## LaMgAl2 (I4_1/amd)
r2SCAN results
magnetic moment per atom: 0.00 μ_B/atom

## FeTh2Se5 (C2/c)
r2SCAN results
magnetic moment per atom: 0.00 μ_B/atom

## CaSc3O5 (Cmcm)
PBE results
magnetic moment per atom: 0.00 μ_B/atom

## TlCrCl3 (Imma)
r2SCAN+rVV10 results
magnetic moment per atom: 0.80 μ_B/atom

## Fe2CoZnC (P4/mmm)
PBE results
magnetic moment per atom: 0.65 μ_B/atom

## Y3FeCd3Sb2 (P-62m)
PBE results
magnetic moment per atom: 0.00 μ_B/atom

## Mn2ZnPo4 (Fd-3m)
r2SCAN results
magnetic moment per atom: 1.15 μ_B/atom

## KNaS (P-43m)
HSEsol results
magnetic moment per atom: 0.00 μ_B/atom

## orthorhombic LaLuO3
r2SCANh results
magnetic moment per atom: 0.00 μ_B/atom

## B2 MgAg (Pm-3m)
PBE results
magnetic moment per atom: 0.00 μ_B/atom

## Na2Cr2GeO6 (C2)
PBE results
magnetic moment per atom: 0.00 μ_B/atom

## NaMn4O8 (I4/m)
r2SCAN results
remark: the magnetic order is undecided
magnetic moment per atom: 0.08 μ_B/atom

## GdAuAl4Ge2 (R-3m)
r2SCAN results
remark: the magnetic order is undecided
magnetic moment per atom: 0.89 μ_B/atom

## Lu2BiO4I (P4mm)
optB86b-vdW results
magnetic moment per atom: 0.00 μ_B/atom

## KPF6 (Fm-3m)
r2SCAN0 results
magnetic moment per atom: 0.00 μ_B/atom

## ThSiTe (I4/mmm)
r2SCAN results
magnetic moment per atom: 0.00 μ_B/atom

## GdAlF6 (Fm-3m)
r2SCAN results
magnetic moment per atom: 0.88 μ_B/atom

## MnC3Se (P-3m1)
r2SCAN+rVV10 results
magnetic moment per atom: 0.00 μ_B/atom

## Mg(OH)Cl (P2_1/m)
vdW-DF3-opt2 results
magnetic moment per atom: 0.00 μ_B/atom

## U4Ga13 (Im-3m)
PBE results
magnetic moment per atom: 0.00 μ_B/atom

## W2Co3Ni3 (P6_3/mmc)
r2SCAN results
magnetic moment per atom: 0.00 μ_B/atom

## YbTaO2N (Pnma)
r2SCAN results
remark: the magnetic order is undecided
magnetic moment per atom: 0.02 μ_B/atom

## Hg3Re2O8S2 (Cmce)
HSE06 results
magnetic moment per atom: 0.00 μ_B/atom

## Hf3Ni3Bi4 (I-43d)
r2SCAN results
magnetic moment per atom: 0.00 μ_B/atom